Calculated properties

Q: What does r2SCAN+rVV10 give for initially clean TiN(100) after adsorption of 11.2 S atoms per nm² (surface unit cell of 0.71 nm²) (remark: a rebuilt layer, which a real surface needn't reach; from a provisional projection)?
A: The mean ICOHP per S-Ti bond, added S with 3 Ti neighbors is -3.07 eV and the mean S-Ti bond order (ICOBI) for added S bonded to 3 Ti is 0.62.